Calculated properties

| Compound | System | Functional | Remark | Reacting Hf-O distance at the transition state (shorter of two) [Å] | Reacting Hf-O distance at the transition state (longer of two) [Å] | Reacting Cl-Hf distance at the transition state (shorter of two) [Å] | Reacting Cl-Hf distance at the transition state (longer of two) [Å] |
|---|---|---|---|---|---|---|---|
| amorphous HfO2 with 6.7 OH/nm² | reaction [C8H17O3P]* + HfCl4 → Cl* + [C8H17O3P]HfCl3* at a full inhibitor layer of octylphosphonic acid (bound by OctPO3H2 + OH* → PC8H17O3* + H* + H2O; 5.0 per nm²), 1.19 nm² cell | r2SCAN+rVV10 | one patch of a glass that a learned potential made; the reference layer relaxed to a lower form | 2.11 | 3.16 | 2.47 | 3.22 |